Cu7GaAl6O14 in R-3 by DFT (r2SCAN) => bulk modulus 186 GPa
trigonal ZnNiCo in P-3m1, trigonal by DFT (r2SCAN) => bulk modulus 164 GPa
ZnGeO3 in Pnma by DFT (r2SCAN) => bulk modulus 233 GPa
WRu3 in P-6m2 by DFT (r2SCAN) => bulk modulus 327 GPa
orthorhombic ordered Cd0.5Zn0.5SnN2 in Pmn2_1, orthorhombic by DFT (r2SCAN) => bulk modulus 142 GPa
tetragonal InPd5Zr3 in P4/nmm, tetragonal by DFT (r2SCAN) => bulk modulus 144 GPa
cubic Ga7Co8Sc17 in Fm-3m, cubic by DFT (r2SCAN) => bulk modulus 88 GPa
tetragonal Pd4Te in P-42_1c, tetragonal by DFT (LDA) => bulk modulus 174 GPa
orthorhombic IrRu2W in Cmcm, orthorhombic by DFT (r2SCAN) => bulk modulus 353 GPa
orthorhombic Ta3Cu6La3Ba6O25 in Cmmm, orthorhombic by r²SCAN+U => bulk modulus 147 GPa
Fe3Sn2Ge in P6/mmm by DFT-PBEsol => bulk modulus 136 GPa
K2Au2TiTe4 in P42/mcm by r²SCAN+rVV10 => bulk modulus 28 GPa
tetragonal YSi3 in I4/mmm, tetragonal by DFT (r2SCAN) => bulk modulus 93 GPa
Ca2In2As2Te in P63/mmc by r²SCAN+rVV10 => bulk modulus 51 GPa
orthorhombic V2HfMg2O6 in Pnma, orthorhombic by r²SCAN+U => bulk modulus 155 GPa
rhombohedral Sc3SrS4 in R-3m, rhombohedral by DFT (r2SCAN) => bulk modulus 90 GPa